Calculated properties

| Compound | Method | Remark | log10 of the forward rate constant in s⁻¹ at 200 °C, per site at unit coverages | log10 of the forward rate constant in s⁻¹ at 300 °C, per site at unit coverages | log10 of the forward rate constant in s⁻¹ at 400 °C, per site at unit coverages | log10 of the reverse rate constant in s⁻¹ at 300 °C, per site at unit coverages |
|---|---|---|---|---|---|---|
| the reaction CCHCHCHCH(C)O* + O* → CCHCCHCH(C)O* + OH* on Ru(10-15) | harmonic transition-state theory on r2SCAN+rVV10//rev-vdW-DF2 | the same calculation in rev-vdW-DF2 missed its lab check on barriers; a much lower path may exist | -8.7 | -4.9 | -2.2 | 1.7 |